DFT results

compound & case & theory & remark & NQCC C_Q for ¹⁷O [MHz] & quadrupolar asymmetry \\
\hline
low-density amorphous structure of InGaZnO$_4$ at 4.75 grams per cubic centimetre & O atom (bonded to 1 In, 1 Ga and 2 Zn; 3.91 Å from the defect) at an O vacancy (charge +2; the missing O was bonded to 1 In, 1 Ga and 1 Zn; nearest metals Ga at 2.1 Å, In at 2.5 Å, Zn at 2.5 Å, In at 3.3 Å and Ga at 3.4 Å) & DFT (r2SCAN) & such values missed their lab check; a learned potential made the glass & -1.38 & 0.84 \\